monoclinic yttrium niobate in P2/c, #13
functional: DFT (PBE)
cell length a: 5.135 Å
lattice parameter b: 5.489 Å
unit-cell edge length c: 5.342 Å

tetragonal HfNi2Si2 in I4/mmm, #139, Sb replacing Si, substitution level 1/10
functional: DFT (PBEsol)
cell length a: 3.749 Å
unit-cell edge length c: 9.727 Å
average nearest-neighbor distance at the 5-coordinate dopant site: 2.444 Å
relative change in volume per atom: 3.259 %